amorphous In-Zn-O with In:Zn = 5:1, In atom (bonded to 6 O; 3.94 Å from the defect) at an O vacancy holding one H (charge +1; as H on metal; the missing O was bonded to 1 In and 2 Zn; nearest metals Zn at 1.8 Å, Zn at 1.9 Å, In at 2.0 Å, In at 3.2 Å and In at 3.7 Å)
functional: r2SCAN meta-GGA
remark: such values missed their lab check, which had only other elements; a learned potential made the glass
C_Q(¹¹⁵In): 341 MHz
EFG asymmetry parameter η: 0.89

amorphous In-Ga-O with In:Ga = 2:1, In atom (bonded to 6 O at 2.09 to 2.48 Å), quenched sample no. 8, free of defects
functional: r2SCAN meta-GGA
remark: such values missed their lab check, which had only other elements; a learned potential made the glass
C_Q(¹¹⁵In): 257 MHz
EFG asymmetry parameter η: 0.75

amorphous In-Zn-O with In:Zn = 2:1, In atom (neighbours O at 2.10, 2.10 and 2.12 Å; H at 1.87 and 1.89 Å; nearest metal In at 3.15 Å; 1.7 Å from the defect) at an O vacancy holding two H (charge 0; as two H on metals; the missing O was bonded to 4 In; nearest metals In at 1.7 Å, In at 2.4 Å, In at 2.4 Å, In at 2.8 Å and Zn at 3.7 Å)
functional: r2SCAN meta-GGA
remark: such values missed their lab check, which had only other elements; a learned potential made the glass; includes a lasting rearrangement of the glass
C_Q(¹¹⁵In): -111 MHz
EFG asymmetry parameter η: 0.59